First-principles data

the tetragonal polymorph of Hf0.5Zr0.5O2 (P42/nmc) with 6.25% of its cation sites taken by Mg and 12.5% by Nb (stress-free, one quasi-random Hf13Zr13Nb4Mg2O64 cell) was studied in r2SCAN (remark: not checked against measurements; the tetragonal cell is distorted, and is tetragonal only on average), where its mean high-frequency relative permittivity equals 4.96. vacancy-compensated Pr-doped ZrO2 (monoclinic, P21/c) with 18.8% Pr on cation sites and 4.69% vacancies on O sites (stress-free, one quasi-random Zr26Pr6O61 cell) was studied in r2SCAN (remark: not checked against measurements), where its mean high-frequency relative permittivity equals 4.67. Within HSE06, Hf0.5Zr0.5O2:Sr,Ta (3.12 and 6.25 cat%, respectively) in the monoclinic P21/c phase (stress-free, one quasi-random Zr15Hf14Ta2SrO64 cell) (remark: not checked against measurements) is found to have a mean high-frequency relative permittivity of 4.41. FE o-phase ZrO2 (Pca2_1) containing clusters of adjacent substitutional Al atoms (12.5% of cations) and compensating O vacancies (3.12% of O sites) (stress-free, Zr28Al4O62 cell) was studied in PBEsol (remark: not checked against measurements), where its mean high-frequency relative permittivity equals 5.25. Within PBEsol, tetragonal Hf0.5Zr0.5O2 in P42/nmc with non-compensating O vacancies at 3.12% of the O sites (clamped to the polar phase's (001) plane at -2% biaxial strain, in its own lowest orientation, one quasi-random Hf16Zr16O62 cell) (remark: not checked against measurements) is found to have a mean high-frequency relative permittivity of 5.91. Ba,Ta-codoped polar orthorhombic Hf0.5Zr0.5O2 (Pca2₁) with 3.12% Ba and 6.25% Ta on the cation sites (stress-free, one quasi-random Zr15Hf14Ta2BaO64 cell) was studied in r2SCAN (remark: not checked against measurements), where its mean high-frequency relative permittivity equals 4.92. tetragonal (P42/nmc) HfO2 with Sc on 6.25% of the cation sites and Mo on 3.12% of the cation sites (stress-free, one quasi-random Hf29Sc2MoO64 cell) was studied in LDA (remark: not checked against measurements), where its mean high-frequency relative permittivity equals 5.32. the tetragonal polymorph of HfO2 (P42/nmc) with 12.5% of its cation sites taken by La and 6.25% by Mo (stress-free, one quasi-random Hf26La4Mo2O64 cell) was studied in HSE06 (remark: not checked against measurements; the tetragonal cell is distorted, and is tetragonal only on average), where its mean high-frequency relative permittivity equals 4.44. the tetragonal polymorph of Hf0.5Zr0.5O2 (P42/nmc) with 9.38% of its cation sites taken by La and 9.38% by P (stress-free, one quasi-random Hf13Zr13La3P3O64 cell) was studied in LDA (remark: not checked against measurements; the tetragonal cell is distorted, and is tetragonal only on average), where its mean high-frequency relative permittivity equals 5.06. vacancy-compensated Pr-doped HfO2 (monoclinic, P21/c) with 18.8% Pr on cation sites and 4.69% vacancies on O sites (stress-free, one quasi-random Hf26Pr6O61 cell) was studied in r2SCAN (remark: not checked against measurements), where its mean high-frequency relative permittivity equals 4.43. Within LDA, Hf0.5Zr0.5O2:Ba,Nb (6.25 and 12.5 cat%, respectively) in the monoclinic P21/c phase (stress-free, one quasi-random Hf13Zr13Nb4Ba2O64 cell) (remark: not checked against measurements) is found to have a mean high-frequency relative permittivity of 5.37. Within PBEsol, the tetragonal polymorph of HfO2 (P42/nmc) with 6.25% of its cation sites taken by Ba and 6.25% by W (stress-free, one quasi-random Hf28Ba2W2O64 cell) (remark: not checked against measurements; the tetragonal cell is distorted, and is tetragonal only on average) is found to have a mean high-frequency relative permittivity of 5.23. the tetragonal (P42/nmc) phase of ZrO2 with cation-site Al on 6.25% of cation sites and anion-site Cl on 3.12% of anion sites (stress-free, one quasi-random Zr30Al2O62Cl2 cell) was studied in r2SCAN (remark: not checked against measurements), where its mean high-frequency relative permittivity equals 4.96. Within r2SCAN, polar orthorhombic (Pca21) Hf0.25Zr0.75O2 with Gd on 6.25% of the cation sites and compensating vacancies on 1.56% of the O sites (stress-free, one quasi-random Zr23Hf7Gd2O63 cell) (remark: not checked against measurements) is found to have a mean high-frequency relative permittivity of 4.89. Hf0.5Zr0.5O2 (polar orthorhombic, Pca2_1) co-doped with Al on 3.12% and Gd on 3.12% of cation sites, with charge-compensating vacancies on 1.56% of the O sublattice (stress-free, one quasi-random Hf15Zr15AlGdO63 cell) was studied in LDA (remark: not checked against measurements), where its mean high-frequency relative permittivity equals 5.22. monoclinic (P21/c) HfO2 with Sr on 6.25% of the cation sites and Ta on 12.5% of the cation sites (stress-free, one quasi-random Hf26Ta4Sr2O64 cell) was studied in HSE06 (remark: not checked against measurements), where its mean high-frequency relative permittivity equals 4.31. ZrO2 in the monoclinic P21/c phase, anion-doped with S on 1.56% of anion sites (stress-free, Zr32O63S cell) was studied in LDA (remark: not checked against measurements), where its mean high-frequency relative permittivity equals 5.46. the tetragonal polymorph of Hf0.5Zr0.5O2 (P42/nmc) with 3.12% of its cation sites taken by La and 3.12% by P (stress-free, one quasi-random Hf15Zr15LaPO64 cell) was studied in r2SCAN (remark: not checked against measurements; the tetragonal cell is distorted, and is tetragonal only on average), where its mean high-frequency relative permittivity equals 4.81. Within r2SCAN+rVV10, Sc,P-codoped polar orthorhombic Hf0.5Zr0.5O2 (Pca2₁) with 9.38% Sc and 9.38% P on the cation sites (stress-free, one quasi-random Hf13Zr13Sc3P3O64 cell) (remark: not checked against measurements) is found to have a mean high-frequency relative permittivity of 4.66. Within PBEsol, monoclinic (P21/c) HfO2 with N on 1.56% of the anion sites and H on 1.56% of the anion sites (stress-free, Hf32O62NH cell) (remark: not checked against measurements) is found to have a mean high-frequency relative permittivity of 5.01. HfO2 in the monoclinic P21/c phase, anion-doped with Se on 6.25% of anion sites (stress-free, Hf32O60Se4 cell) was studied in HSE06 (remark: not checked against measurements), where its mean high-frequency relative permittivity equals 4.70.